## Zr substituting for Si near the interface of orthorhombic-phase Hf0.5Zr0.5O2(100) on amorphous SiO2, within a-SiO2, 1.5 Å beyond interface 1, first shell of 4 O
HSE06 results
remark: one site in one model; shallow levels aren't counted
most stable charge state for E_F at the valence band maximum of orthorhombic Hf0.5Zr0.5O2: 0.00 e
lowest-energy charge state with the Fermi level at the conduction-band minimum of orthorhombic Hf0.5Zr0.5O2: -1 e

## missing oxygen atom near the interface of o-Hf0.5Zr0.5O2(100) on a-Al2O3, 0.7 angstroms inside the Al2O3 (amorphous) from interface 1
r2SCAN results
remark: one site in one model; shallow levels aren't counted; a lower structure may be missing
most stable charge state for E_F at the valence band maximum of orthorhombic Hf0.5Zr0.5O2: 2 e
lowest-energy charge state with the Fermi level at the conduction-band minimum of orthorhombic Hf0.5Zr0.5O2: 0.00 e